DFT results

N on C's site in B4C [Cm] (on the 2a site with 4 B neighbours at a mean 1.56 Å) was studied in r2SCAN with HSE06 band edges (remark: this method missed its lab check), where its highest stable defect charge state equals 1 e and its lowest stable defect charge state equals -1 e.
Within r2SCAN with HSE06 band edges, an interstitial Si atom (Si_i) in ζ-Nb2O5 (remark: a lower state may be missing; a further charge may be stable) is found to have a highest stable defect charge state of 4 e and a lowest stable defect charge state of 2 e.